Crystal	Space group	Case	Functional	Remark	Result
thermal ALD of TiAl on Al-terminated γ-TiAl(110) from TiCpCl3, then AlI3, then H2	-	doses: 10 Pa for 2 s then 100 Pa for 10 s then 100 Pa for 10 s, with 5 s purges	a mean-field microkinetic model on optB88-vdW//rev-vdW-DF2 (worse than guessing on published processes)	this model missed its lab check; the model has no sink for the precursor's carbon, so any that stays limits growth; saturation is unsure, as dense layers rebuild the surface; etching, with solid C favoured; that may be false, as this functional puts deposition too far uphill; the amount may depend on the film's assumed reach	net growth per cycle (GPC) of Al at 400 °C -7.5 atoms/nm²; net growth per cycle (GPC) of Ti at 400 °C -7.5 atoms/nm²
CHCHC* → CCHC* + H* on the Al-terminated Al3Ta(110) surface	-	-	RPBE//rev-vdW-DF2	a much lower path may exist	activation barrier relative to the adsorbed reactant 1.53 eV
amorphous Ga2O3	-	Ga atom (neighbours O at 1.87, 1.87, 1.88 and 1.91 Å; nearest metal Ga at 2.91 Å; 5.19 Å from the defect) at interstitial H (charge 0; as a hydroxyl; nearest metals Ga at 2.2 Å, Ga at 2.6 Å, Ga at 2.7 Å, Ga at 2.7 Å and Ga at 2.7 Å)	HSE06 on r²SCAN geometries	not checked against measurements; a learned potential made the glass; this method's Ga and In couplings were 30 to 70% too small in two measured radicals; the isotropic part lacks core polarization; this form is never the stable one in HSE06	Fermi contact term of the ⁶⁹Ga nucleus 39.9 MHz; smallest-magnitude ⁶⁹Ga A-tensor principal value 38.4 MHz; ⁶⁹Ga hyperfine coupling Ayy (intermediate-magnitude principal value) 38.8 MHz; ⁶⁹Ga hyperfine coupling Azz (largest-magnitude principal value) 42.5 MHz
layered hexagonal (held flat) Al0.67Sc0.33N with Y on 12.5% of the cation sites	-	stress-free, one quasi-random Al26Sc16Y6N48 cell	HSE06 on r²SCAN+rVV10 geometries	not checked against measurements	energy above the wurtzite phase 89.8 meV per formula unit
amorphous indium zinc oxide with an atomic In:Zn ratio of 5:1	-	O atom (bonded to 3 In and 1 Zn at 2.08 to 2.26 Å), defect-free, quenched sample 2	LAK on r²SCAN geometries	such values missed their lab check; a learned potential made the glass; the sign means little, as η is near 1	C_Q(¹⁷O) 1.98 MHz
gas-phase reaction ZnH(NEtMe) → ZnH2 + MeN=CHMe	-	-	r²SCAN-D4//PBE0-D3(BJ)	not checked against measurements	enthalpy change of the reaction at 298 K 96.7 kJ/mol
BH2OC(CH3)(CHC(CH3)(O))(ads) on Rh(111)	-	-	r²SCAN+rVV10//rev-vdW-DF2	the same calculation in rev-vdW-DF2 missed its lab check on binding energies; some starts fell apart, so it may be short-lived; the slab's lower magnetic state isn't used	harmonic Gibbs free energy of adsorption at 10 Pa and 200 °C -1.13 eV; harmonic Gibbs free energy of adsorption at 10 Pa and 300 °C -0.83 eV; harmonic Gibbs free energy of adsorption at 10 Pa and 400 °C -0.53 eV
gaseous TaMeCl3	-	name: trichloro(methyl)tantalum	ωB97M-V//ωB97X-D3(BJ)	-	cation energy change on optimisation from the neutral molecule's geometry -0.49 eV
4H-polytype SiC(0001) covered by H	-	reaction SiH4(g) + H* → SiH3* + H2(g) (exchange with a surface group; the molecule's Si atom gives one of its own H atoms to the leaving group, and takes the surface's) at a surface Si atom, 0.98 nm² cell	HSE06-D3(BJ)//r²SCAN+rVV10	not checked against measurements; the saddle covers only part of the step	Ea (relative to the adsorbed state) 2.41 eV; ΔETS with reactants at infinite separation as reference 2.20 eV; reverse reaction barrier relative to the adsorbed product state 0.60 eV; overall energy barrier including desorption (largest rise from any state to a later one) 2.41 eV
alpha-Al2O3	R-3c	pair made of O-site N and an interstitial H atom, charge +1, C1 symmetry	PBEsol at r²SCAN's lattice	-	H···O distance from the defect H atom to the nearest acceptor it points toward 1.811 Å; N-H bond distance at the defect site 1.045 Å
Mo_2/F:Si(100)-(2×1), each dimer atom singly F-capped	-	lowest form found, including any reaction with the surface	rev-vdW-DF2	the same calculation in r2SCAN+rVV10 missed its lab check; an atom lies within the surface; it reacts with the surface, and a lower structure may well be missing	energy per atom above the bulk-metal reference 2.35 eV; per-atom atomisation energy of the adsorbed cluster into gas-phase atoms, leaving the clean slab 4.41 eV
an extra Li atom in amorphous Si4O5N2	-	charge +1, Fermi level at mid-gap, mean over cells' lowest sites	PBEsol on r²SCAN geometries	not checked against measurements; a learned potential made the glass	solution energy referenced to bulk Li -1.39 eV; solution energy relative to an isolated Li atom -3.07 eV
reaction Ta(N(CH3)2)5(NH2)* → Ta(N(CH3)2)5* + NH2* on N-terminated ε-TaN(10-11)	-	-	rev-vdW-DF2	this method missed its lab check	activation barrier relative to the adsorbed reactant 0.78 eV
CdTe	F-43m	Co on Cd's site at the coherent twin boundary on (111), a rotation twin, charge 0	HSE06 on r²SCAN geometries	not checked against measurements	segregation energy at the site closest to the fault plane (negative = bound) 0.013 eV; minimum segregation energy among sites near the fault, negative if attractive 0.000 eV
single gas-phase pair of neutral He and Sc atoms	-	lowest electronic state found, relative to the separate atoms	scalar-relativistic ωB97M-V	not checked against measurements	energy relative to the separated atoms at R = 0.05 Å 8562.9 eV; energy relative to the separated atoms at R = 0.07 Å 5458.8 eV; energy relative to the separated atoms at R = 0.1 Å 3252.6 eV; energy relative to the separated atoms at R = 0.125 Å 2303.0 eV; energy relative to the separated atoms at R = 0.15 Å 1717.9 eV; energy relative to the separated atoms at R = 0.2 Å 1057.7 eV
amorphous In-Ga-Zn oxide (In:Ga:Zn = 2:2:1)	-	Zn atom (bonded to 4 O at 1.97 to 2.04 Å), defect-free, quenched sample 5	r²SCAN with semicore states	such values missed their lab check; a learned potential made the glass	⁶⁷Zn quadrupolar coupling constant C_Q -12.2 MHz